When trimagnesium diphosphide (Mg₃P₂) (P-3m1) (+0.5% (0001) biaxial strain) is calculated with PET-OMat-S (machine-learned potential), the E_strain is 0.441 meV atom⁻¹ and the average of the two in-plane principal stresses (tension taken as positive) is 0.715 GPa.
We ran GFN1-xTB (tight binding) on InGa3AlP5 (R3m) (+0.75% biaxial strain in the (0001) plane) and found that its E_strain is 1.152 meV atom⁻¹ and its average of the two in-plane principal stresses (tension taken as positive) is 1.061 GPa.
When aluminium hydride (AlH₃) (Pnnm) (ε = +2% along [100], all other strain components zero) is calculated with GGA-PBEsol, the E_strain is 0.864 meV atom⁻¹ and the tension-positive uniaxial stress is 1.735 GPa.
When HfZrGe2O8 (P422) (-1.2% biaxial strain in the (001) plane) is calculated with PET-OMAD-S (machine-learned potential), the E_strain is 4.167 meV atom⁻¹ and the average of the two in-plane principal stresses (tension taken as positive) is -5.501 GPa.
We ran revPBE on ordered W₀.₅Mo₀.₅O₃ (Amm2) (+1% (001) biaxial strain) and found that its E_strain is 2.361 meV atom⁻¹ and its average of the two in-plane principal stresses (tension taken as positive) is 2.551 GPa.
When K₃Cd₂Cl₇ (I4/mmm) (-2.25% biaxial strain parallel to (100), zero out-of-plane strain) is calculated with GGA-PBE, the E_strain is 6.734 meV atom⁻¹ and the average of the two in-plane principal stresses (tension taken as positive) is -1.460 GPa.
When CrBiMoSb₃ (Pm) (under uniaxial strain of -2.4% in the [100] direction) is calculated with PW91 (remark: doubtful), the E_strain is 4.216 meV atom⁻¹ and the tension-positive uniaxial stress is -2.155 GPa.
When Cd₄Hg₂SeS₅ (P3m1) (+4.5% biaxial strain parallel to (11-20), zero out-of-plane strain) is calculated with Stillinger-Weber (force field), the E_strain is 44.50 meV atom⁻¹ and the average of the two in-plane principal stresses (tension taken as positive) is 5.771 GPa.